First-principles data

Calculations on the F_i–Mg_Si pair in low quartz (silicon dioxide) (lowest-energy configuration for each charge state) with HSE06 (remark: the supercell may bias an open shell's anisotropy; it may have changed its form; not checked against measurements) yield a ΔE_form (+2% biaxial strain, (001) plane, q = -2, E_F at VBM) of -227 meV.

Calculations on the Mg_Al–Mg_Al pair in θ-aluminum oxide (lowest-energy configuration for each charge state) with HSE06 (remark: the supercell may bias an open shell's anisotropy; a charge isn't stable at this strain; not checked against measurements) yield a strain-induced shift in formation energy under +2% in-plane biaxial strain on (001), charge state q = 0 of -532 meV.

Calculations on W on Hf's site next to Y on Zr's site in HfZrO4 (Pc) (an ordered alloy, in its lowest form at each charge) with HSE06 (remark: the supercell may bias an open shell's anisotropy; it may have changed its form; not checked against measurements) yield a strain-induced shift in formation energy under +2% in-plane biaxial strain on (001), charge state q = 0 of -111 meV.

Calculations on the Mn_Ga–F_N pair in gallium(III) nitride (lowest-energy configuration for each charge state) with HSE06 (remark: it may have changed its form; a charge isn't stable at this strain; not checked against measurements) yield a ΔE_form (+2% biaxial strain, (001) plane, q = -1, E_F at VBM) of -422 meV.